Calculated properties

Within r²SCAN+rVV10, the etch step Br(g) → Br (on its neighbour Ge), with none of the surface's bonds parted (the first reaction of Br• near the Ge-Ge back bond of (*Ge)GeBr3; once the site has reacted with 2 HBr) on germanium (100)-(2×1) with a single hydrogen on each dimer atom (surface unit cell of 1.28 nm²) (remark: its electronic state is in doubt; the etchant has already bound at the start; the saddle may be that of another motion) is found to have a Ge-Br distance at the transition state (a bond that the reaction forms) of 3.33 Å and a lower bound on the transition state's imaginary frequency of 19 cm-1.